{"compound": "bare W(110)", "system": "surface W atom (bonded to 10 W, and to 2 N of the adsorbate; level with the adsorbate-free surface's top heavy atom; one of 2 alike) beside intact adsorbed N2, coverage 0.88 per nm²", "method": "PBEsol ΔSCF on r2SCAN+rVV10 geometries", "remark": "its lab check passed, but had no case like this", "W 4f7/2 XPS peak position on a Fermi-referenced binding-energy scale calibrated with one measured line [eV]": 31.50, "XPS chemical shift of W 4f7/2 from the substrate component [eV]": 0.11}